{"formula": "CrPS3Te", "case": "chromium-site zinc in a sheet, 1 in 6", "xc": "MGGAC", "net magnetic moment of the simulation cell (spin only) [μB]": 14, "largest local magnetic moment (spin contribution) [μB]": 3.007}